* tetragonal O2Ta (space group I4_1/a): mBEEF hole conductivity effective mass (directional harmonic mean) 2.345 m0
* SnZnSSe (space group P3m1), +1% biaxial strain in the (0001) plane: LAK hole conductivity effective mass (directional harmonic mean) 0.446 m0
* trigonal Cl6IrMgRb (space group P312): PBEsol (remark: doubtful) hole conductivity effective mass (directional harmonic mean) 3.216 m0
* orthorhombic BrI (space group Cmcm), -3% isotropic strain within the (001) plane: r2SCAN+D3(BJ) (remark: doubtful) hole conductivity effective mass (directional harmonic mean) 2.438 m0
* tetragonal NaO4Re (space group I4_1/amd): mBJ hole conductivity effective mass (directional harmonic mean) 4.029 m0
* Ga3AlPAs3 (space group P3m1): PBEsol+SOC hole conductivity effective mass (directional harmonic mean) 0.148 m0
* rhombohedral Ag6AsPS6 (space group R3), under 1.5 GPa: PBEsol hole conductivity effective mass (directional harmonic mean) 0.448 m0
* KAg3HfTe4 (space group P-43m): MVS hole conductivity effective mass (directional harmonic mean) 0.592 m0
* monoclinic Be3Hg2Se3Te2 (space group Cm): r²SCAN hole conductivity effective mass (directional harmonic mean) 0.401 m0
* AlGaTe2 (space group Cm), +3% biaxial strain in the (001) plane: LDA hole conductivity effective mass (directional harmonic mean) 0.179 m0
* CdMg7S6Se2 (space group P3m1): PBEsol hole conductivity effective mass (directional harmonic mean) 0.725 m0
* hexagonal O3Sb2 (space group P6_3mc): MS-B86bl hole conductivity effective mass (directional harmonic mean) 0.923 m0
* BiAlO3 (space group R3m): r²SCAN hole conductivity effective mass (directional harmonic mean) 1.389 m0, median optical transition energy 7.032 eV
* Cd2ZnSSe2 (space group Cmc21), +2.4% uniaxial strain along [100]: PBEsol hole conductivity effective mass (directional harmonic mean) 0.248 m0, strain energy 2.245 meV/atom, applied uniaxial stress (σ > 0 for tension) 1.274 GPa
* cubic ordered RbMg0.5Cd0.5F3 (space group Fm-3m), -2% isotropic strain within the (001) plane: PBEsol+D3 (remark: doubtful) hole conductivity effective mass (directional harmonic mean) 2.610 m0
* orthorhombic Hf2N2Se (space group Immm): optB86b-vdW hole conductivity effective mass (directional harmonic mean) 0.371 m0, Hill-averaged shear modulus G_H 62.33 GPa, VRH Young's modulus 161.9 GPa, ΔE (vs. P63/mmc phase) 72.63 meV/atom, Poisson's ratio (Hill) 0.299
* CsIF6 (space group R-3m): TASK (remark: doubtful) hole conductivity effective mass (directional harmonic mean) 8.004 m0
* monoclinic Al2Se5 (space group C2/m), under 4.5 GPa: rVV10 hole conductivity effective mass (directional harmonic mean) 0.909 m0
* 15R-CSi, ε_[1-100] = -1.6%, uniaxial: LDA hole conductivity effective mass (directional harmonic mean) 0.724 m0 [measured: unstrained CSi (phase not stated): hole mass = 1 m_e]
* cubic As4Hf4IrRh3 (space group P-43m): MN15-L hole conductivity effective mass (directional harmonic mean) 0.266 m0
* orthorhombic Ba2Bi2Mg (space group Cmc2_1): r²SCAN hole conductivity effective mass (directional harmonic mean) 0.256 m0
* monoclinic CHgN2 (space group P2_1/c), under 2 GPa: optB88-vdW hole conductivity effective mass (directional harmonic mean) 1.082 m0
* orthorhombic AsPZn (space group I2_12_12_1): PBEsol hole conductivity effective mass (directional harmonic mean) 0.212 m0
* monoclinic C4Si3 (space group C2/m): PBEsol hole conductivity effective mass (directional harmonic mean) 0.449 m0